{"formula": "Zr2HfGeO8", "sg": "I-4", "xc": "vdW-DF2", "ΔH_mix relative to ZrGeO4 (I41/a) and ZrHfO4 (I41/a) [meV atom⁻¹]": -16.28}